Compound & Space group & Case & Functional & Remark & O 1s EB(defective) − EB(pristine) in the initial-state picture for an atom 0.9 Å from the defect centre [eV] & O 1s EB(defective) − EB(pristine) in the initial-state picture for an atom 1.8 Å from the defect centre [eV] & O 1s EB(defective) − EB(pristine) in the initial-state picture for an atom 2.3 Å from the defect centre [eV] & O 1s EB(defective) − EB(pristine) in the initial-state picture for an atom 2.5 Å from the defect centre [eV] & Initial-state chemical shift of the O 1s binding energy with respect to the defect-free host, averaged over 2 atoms located 2.6 Å from the center of the defect [eV] & O 1s EB(defective) − EB(pristine) in the initial-state picture for an atom 2.9 Å from the defect centre [eV] \\
\hline
monoclinic HfO2 & P2_1/c & Si_{Hf}–Al_{Hf} pair, net charge -1 e & DFT-r2SCAN & such values missed their lab check & 0.16 & -0.43 & -0.46 & 0.35 & -0.50 & -0.42 \\